Simulation summary

Al₂ScP₃ [P6̄m2], neutral aluminum on the scandium site, 24-site supercell, all Δμ = 0 relative to the elemental phases
functional: LDA
remark: doubtful: it includes the strain energy of another functional's geometry
formation energy: 3.0 eV

AuPtSr₂N [P4/mmm], neutral vacant gold site, 30-site supercell, all Δμ = 0 relative to the elemental phases
functional: vdW-DF3-opt1
remark: doubtful: it includes the strain energy of another functional's geometry
formation energy: 1.4 eV

InAlSe3 [Cmc21], neutral In-on-Al antisite, 30-atom cell, from the pure elements
functional: N12
remark: doubtful: it includes the strain energy of another functional's geometry
formation energy: 0.7 eV

ordered Rb₁.₅K₀.₅ZnGe [Pm], neutral interstitial hydrogen, 32-site supercell, all Δμ = 0 relative to the elemental phases
functional: PBEsol
formation energy: 0.3 eV

BaAg2Sn3 [P6/mmm], neutral Ag vacancy, 36-atom cell, from the pure elements
functional: WC
remark: doubtful: it includes the strain energy of another functional's geometry
formation energy: 0.1 eV

Pb₂GeBr₆ [P3̄1m], neutral vacant lead site, 27-site supercell, all Δμ = 0 relative to the elemental phases
functional: rVV10
remark: doubtful
formation energy: 3.5 eV

CuAgAsO₄ [I4̄], neutral interstitial lithium, 28-site supercell, all Δμ = 0 relative to the elemental phases
functional: WC
remark: doubtful: it includes the strain energy of another functional's geometry
formation energy: -3.0 eV

ordered Ga₀.₇₅Al₀.₂₅Sb [C222₁], neutral gallium on the antimony site (next to 2 Al and 2 Ga), 32-site supercell, all Δμ = 0 relative to the elemental phases
functional: SevenNet-0 (machine-learned potential)
formation energy: 0.9 eV

In₃CuRh₂La₃ [P31m], neutral copper on the indium site, 27-site supercell, all Δμ = 0 relative to the elemental phases
functional: PBEsol
formation energy: 1.2 eV

Ca5SbP2 [I4/mcm], neutral Ca vacancy (3-fold site), 32-atom cell, from the pure elements
functional: PET-OMat-S (machine-learned potential)
formation energy: 1.9 eV

VNb₃TaN₅ [P3m1], neutral vacant niobium site (site 1 of 3), 40-site supercell, all Δμ = 0 relative to the elemental phases
functional: r²SCAN
formation energy: 3.9 eV

Al₂InYN₄ [I4̄], neutral vacant yttrium site, 40-site supercell, all Δμ = 0 relative to the elemental phases
functional: PBEsol
formation energy: 8.8 eV

NbSe₂I₂, neutral vacant niobium site in a sheet, 30-site supercell, all Δμ = 0 relative to the elemental phases
functional: r²SCAN
formation energy: 4.6 eV

Al₃Ga₃P₄Sb₂ [Cm], neutral gallium self-interstitial, 36-site supercell, all Δμ = 0 relative to the elemental phases
functional: PET-OMat-S (machine-learned potential)
formation energy: 2.2 eV

YPdGa2Al4 [P4/mmm], neutral Al-on-Y antisite, 32-atom cell, from the pure elements
functional: r²SCAN
formation energy: 4.0 eV

Ti2VMo5 [I4/mmm], neutral V vacancy, 32-atom cell, from the pure elements
functional: r2SCAN+D3(BJ)-ATM
formation energy: 3.7 eV

Y2IrRh [P4/mmm], neutral Ir-on-Rh antisite, 32-atom cell, from the pure elements
functional: r²SCAN
formation energy: 0.0 eV

TiSc₃N₄ [Cmmm], neutral vacant nitrogen site (next to 4 Sc and 2 Ti), 32-site supercell, all Δμ = 0 relative to the elemental phases
functional: PET-OMat-S (machine-learned potential)
formation energy: 3.7 eV

Sn₂Si₂CGe₃ [Cmm2], neutral vacant silicon site (next to 1 C), 32-site supercell, all Δμ = 0 relative to the elemental phases
functional: r²SCAN
formation energy: 3.0 eV

Si₆C₅Ge [C222], neutral silicon on the germanium site, 48-site supercell, all Δμ = 0 relative to the elemental phases
functional: MS1
remark: doubtful: it includes the strain energy of another functional's geometry
formation energy: -0.3 eV

ScLaMg₆ [P4/mmm], neutral scandium on the lanthanum site, 32-site supercell, all Δμ = 0 relative to the elemental phases
functional: mBEEF
remark: doubtful: it includes the strain energy of another functional's geometry
formation energy: 0.5 eV

Sb₈Te₃ [C2/m], neutral vacant antimony site (site 2 of 4), 33-atom simulation cell, Sb-rich chemical potentials
functional: rev-vdW-DF2
remark: doubtful: it includes the strain energy of another functional's geometry
formation energy: 1.3 eV

Al₈CoZr₂ [P4/mmm], neutral vacant aluminum site (site 2 of 3), 33-site supercell, all Δμ = 0 relative to the elemental phases
functional: MACE-MPA-0 (machine-learned potential)
formation energy: 1.7 eV

Au₈Pd₄Ca [C2/m], neutral vacant gold site (14-fold site), 26-site supercell, all Δμ = 0 relative to the elemental phases
functional: MACE-MPA-0 (machine-learned potential)
formation energy: 0.8 eV